Calculated properties

Q: What does SevenNet-0+D3(BJ) (machine-learned potential) give for LiScS2 (P3m1, #156) (biaxially strained by -1% in the (0001) plane)?
A: The energy difference ΔE with respect to the unstrained lattice is 0.936 meV atom⁻¹ and the average in-plane stress (tensile positive) is -0.745 GPa.

Task: estimate the Tersoff (force field) result for 4H-SiC (biaxially strained by +0.5% in the (0001) plane).
Answer: energy difference ΔE with respect to the unstrained lattice 0.949 meV atom⁻¹ and average in-plane stress (tensile positive) 2.986 GPa

Q: What does PET-OMat-S (machine-learned potential) give for MgCdZn2O4 (Cm, #8) (+1.5% axial strain in the [010] direction)?
A: The energy difference ΔE with respect to the unstrained lattice is 0.904 meV atom⁻¹ and the uniaxial tensile stress (negative in compression) is 1.421 GPa.

Task: estimate the DFT-r2SCAN result for Al2NP (P3m1, #156) (strained +4.5% in shear between [0001] and [1-100]).
Answer: energy difference ΔE with respect to the unstrained lattice 5.314 meV atom⁻¹ and shear stress 2.487 GPa

Task: estimate the DFT-PBE result for Pb3Zr2TiO9 (Amm2, #38) (biaxially strained by -1% in the (001) plane).
Answer: energy difference ΔE with respect to the unstrained lattice 2.479 meV atom⁻¹ and average in-plane stress (tensile positive) -2.656 GPa

Q: What does DFT-PBEsol give for a sheet of BO2N (uniaxial strain of -0.5% in the sheet plane, transverse to the shortest primitive vector)?
A: The energy difference ΔE with respect to the unstrained lattice is 0.293 meV atom⁻¹ and the σ_2D (uniaxial, tensile positive) is -0.707 N/m.

Q: What does PET-MAD-S 1.6 (machine-learned potential) give for Ni2AgCuAl2 (Amm2, #38) (biaxially strained by +3.6% in the (001) plane)?
A: The energy difference ΔE with respect to the unstrained lattice is 27.80 meV atom⁻¹ and the average in-plane stress (tensile positive) is 7.584 GPa.

Task: estimate the MACE-MPA-0 (machine-learned potential) result for orthorhombic tridymite (SiO2) (C2221) (+1% uniaxial strain along [100]).
Answer: energy difference ΔE with respect to the unstrained lattice 0.325 meV atom⁻¹ and uniaxial tensile stress (negative in compression) 0.659 GPa

Task: estimate the DFT-PBEsol result for a sheet of SnSeTe (both in-plane lattice constants changed by +2.4%) (remark: doubtful).
Answer: energy difference ΔE with respect to the unstrained lattice 10.17 meV atom⁻¹

Task: estimate the DFT-PBEsol result for hcp Ag (P63/mmc) (+3% biaxial strain in the (0001) plane, other dimensions held) (remark: doubtful).
Answer: energy difference ΔE with respect to the unstrained lattice 21.96 meV atom⁻¹

Q: What does MACE-MPA-0 (machine-learned potential) give for InCrO3 (R3c, #161) (biaxially strained by -1% in the (10-10) plane)?
A: The energy difference ΔE with respect to the unstrained lattice is 1.950 meV atom⁻¹ and the average in-plane stress (tensile positive) is -2.731 GPa.

Task: estimate the MACE-MPA-0 (machine-learned potential) result for Mo7CrN8 (Pmm2, #25) (biaxially strained by +1.2% in the (001) plane).
Answer: energy difference ΔE with respect to the unstrained lattice 6.671 meV atom⁻¹ and average in-plane stress (tensile positive) 8.981 GPa

Q: What does DFT-PBEsol give for SnSi2O6 (C2, #5) (+1.5% biaxial (001) strain at constant perpendicular cell length)?
A: The energy difference ΔE with respect to the unstrained lattice is 0.872 meV atom⁻¹ and the average in-plane stress (tensile positive) is 0.915 GPa.

Task: estimate the PET-MAD-S 1.6 (machine-learned potential) result for a sheet of TaSe2 (+2% uniaxial strain in its plane, at right angles to a shortest lattice vector).
Answer: energy difference ΔE with respect to the unstrained lattice 3.043 meV atom⁻¹ and σ_2D (uniaxial, tensile positive) 1.382 N/m

Task: estimate the LAK result for Sn3S4Se2 (P3m1, #156) (+3.6% biaxial (0001) strain at constant perpendicular cell length) (remark: doubtful: it includes the strain energy of another functional's geometry).
Answer: energy difference ΔE with respect to the unstrained lattice -3.961 meV atom⁻¹

Q: What does PET-OMat-S (machine-learned potential) give for rock-salt LiCl (Fm-3m, #225) (+1.6% strain along [001], no Poisson relaxation)?
A: The energy difference ΔE with respect to the unstrained lattice is 0.661 meV atom⁻¹ and the uniaxial tensile stress (negative in compression) is 0.744 GPa.